Calculated properties

According to r2SCAN+rVV10, a titanium dioxide (101) [I41/amd]/cubic zinc telluride (110) junction has a work of separation of 0.222 J m⁻², a shortest interatomic distance across the interface of 2.69 Å and a potential step due to the interface dipole of 0.124 eV. According to r2SCAN+rVV10, P63/mmc Tm(0001) on P63/mmc Hf2S(0001), fit 2 has a work of separation of 3.53 J m⁻², a shortest interatomic distance across the interface of 2.55 Å and a work function difference (Tm minus Hf2S) of -2.55 eV. At the r2SCAN+rVV10 level, a tetragonal actinium oxychloride (001)/cubic barium oxide (100) junction shows a work of separation of 0.264 J m⁻², a shortest interatomic distance across the interface of 3.31 Å and a potential step due to the interface dipole of 0.196 eV. At the r2SCAN+rVV10 level, a tetragonal copper aluminum disulfide (101)/cubic hafnium oxide (111) junction, fit 2 shows a work of separation of 1.09 J m⁻², a shortest interatomic distance across the interface of 1.73 Å and a potential step due to the interface dipole of 1.67 eV. According to r2SCAN+rVV10, a marcasite-type nickel diantimonide (110)/hexagonal magnesium (0001) junction has a work of separation of 1.75 J m⁻², a shortest interatomic distance across the interface of 2.61 Å and a work function difference (NiSb2 minus Mg) of 0.898 eV. At the r2SCAN+rVV10 level, a cubic potassium hexafluorosilicate (111)/4H silicon carbide (11-20) junction shows a work of separation of 0.453 J m⁻², a shortest interatomic distance across the interface of 1.67 Å and a potential step due to the interface dipole of -3.09 eV. According to r2SCAN+rVV10, a C54 RuAl2 (001)/tetragonal copper tungsten sulfide (001) junction has a work of separation of 0.828 J m⁻², a shortest interatomic distance across the interface of 2.38 Å and a potential step due to the interface dipole of -0.265 eV. According to r2SCAN+rVV10, R-3m SmSI(0001) on Fd-3m Ge(110), fit 2 has a work of separation of 0.201 J m⁻², a shortest interatomic distance across the interface of 3.76 Å and a potential step due to the interface dipole of -0.306 eV.